Simulation summary

interstitial H in amorphous In-Al oxide (In:Al = 2:1), mean over sites / r²SCAN + transition-state theory (remark: a learned potential made the glass; not checked against measurements) / log10 proton hopping rate [s⁻¹], lowest-E_a jump to a neighboring O, charge +1, 100 °C 4.1 / log10 proton hopping rate [s⁻¹], lowest-E_a jump to a neighboring O, charge +1, 250 °C 6.5 / log10 proton hopping rate [s⁻¹], lowest-E_a jump to a neighboring O, charge +1, 400 °C 7.9
interstitial O2 in a-Ga2O3, sites beside voids, averaged / DD-PBE0 + transition-state theory with r²SCAN prefactors (remark: a learned potential made the glass; not checked against measurements; only 4 of 8 sites gave a value; it may sooner change its charge at most sites; a lower hop is often missed; one hop doesn't show how mobile it is) / log10 of the lowest-energy-barrier O2 hop rate per second at 100 °C (charge 0) -26.5 / log10 of the lowest-energy-barrier O2 hop rate per second at 250 °C (charge 0) -15.4 / log10 of the lowest-energy-barrier O2 hop rate per second at 400 °C (charge 0) -9.3
amorphous In-Ga-O (In:Ga = 2:1) containing one interstitial N2 molecule, sites beside voids, averaged / DD-PBE0 + transition-state theory with r²SCAN prefactors (remark: a learned potential made the glass; not checked against measurements; a lower hop is often missed; one hop doesn't show how mobile it is) / log10 of the lowest-energy-barrier N2 hop rate per second at 100 °C (charge 0) -17.0 / log10 of the lowest-energy-barrier N2 hop rate per second at 250 °C (charge 0) -8.6 / log10 of the lowest-energy-barrier N2 hop rate per second at 400 °C (charge 0) -3.9
a-In-Sn-O (In:Sn = 1:1) containing an H_i defect, mean value over the sites / HISS + transition-state theory with r²SCAN prefactors (remark: a learned potential made the glass; not checked against measurements; in r2SCAN it would probably ionise first at some sites; a larger cell would probably lower r2SCAN's barrier at some sites) / order of magnitude (log10) of the per-second rate of the lowest-barrier H hop among the metals at 100 °C, charge state -1 1.3 / order of magnitude (log10) of the per-second rate of the lowest-barrier H hop among the metals at 250 °C, charge state -1 4.7 / order of magnitude (log10) of the per-second rate of the lowest-barrier H hop among the metals at 400 °C, charge state -1 6.6
a-In-Ga-O (In:Ga = 3:1) containing an O_i defect, mean value over the sites / r²SCAN + transition-state theory (remark: a learned potential made the glass; not checked against measurements; it may sooner change its charge at most sites; a lower hop is often missed) / log10 of the per-second rate at which the O–O bond moves to another pair of O by its lowest-barrier path, charge state 0, at 100 °C -0.4 / log10 of the per-second rate at which the O–O bond moves to another pair of O by its lowest-barrier path, charge state 0, at 250 °C 3.6 / log10 of the per-second rate at which the O–O bond moves to another pair of O by its lowest-barrier path, charge state 0, at 400 °C 5.8
V_OH defect (one H inside an O vacancy) in a-In-Ga-Zn-O with In:Ga:Zn = 4:1:1, mean value over the sites / HSE06 (relaxed in HSE06) + transition-state theory with r²SCAN prefactors (remark: a learned potential made the glass; not checked against measurements; in r2SCAN it would probably ionise first at some sites) / log10 rate constant (s⁻¹) at 100 °C for transfer of H from metal to oxygen forming OH, lowest-barrier path, charge state +1 -1.8